BaPd2Sn2 (C2/m) by DFT-r2SCAN => average net Bader charge per Ba atom 1.32 e, average net Bader charge per Pd atom -0.75 e, average net Bader charge per Sn atom 0.09 e
Zr3Ni4 (R-3) by DFT-r2SCAN => imaginary part of the interband dielectric function at 0.5 eV 85, imaginary part of the interband dielectric function at 0.75 eV 59, imaginary part of the interband dielectric function at 1 eV 39, imaginary part of the interband dielectric function at 1.25 eV 31, imaginary part of the interband dielectric function at 1.5 eV 27, imaginary part of the interband dielectric function at 2 eV 21
AlSiAs3 (Pnma) by r2SCAN shifted to the HSE06 gap => na(589 nm) 4.34, b-axis refractive index at 589 nm 4.40, n (E ∥ c, λ = 589 nm) 4.42
ScIn2F5 (C2/c) by DFT-HSE06 => computed min. direct gap 3.18 eV, computed Eg (with SOC) 2.74 eV
Mg(HSeO3)2 (P21/c) by DFT-r2SCAN => bulk/shear modulus ratio 1.52, compressional wave velocity 4.74 km/s, transverse sound velocity 2.81 km/s, Debye velocity 3.11 km/s, Debye temp. 404 K, minimum lattice thermal conductivity 1.1 W/(m·K)
chalcopyrite MgGeP2 by r2SCAN shifted to the HSE06 gap => long-wavelength refractive index 2.87, ion-clamped dielectric constant 8.26, refractive index at 589 nm 3.22, optical birefringence (λ → ∞) 0.047, birefringence at a wavelength of 589 nm 0.093, direct absorption edge (α = 1 μm⁻¹) 2.76 eV
Sc6Ni5Pd (Cmmm) by DFT-r2SCAN => average net Bader charge per Sc atom 1.50 e, average net Bader charge per Ni atom -1.47 e, average net Bader charge per Pd atom -1.68 e
ordered Sr1.5Ca0.5MnO4 (P4mm) by r2SCAN+U => splitting between the top valence band and the next same-spin band 0.00 eV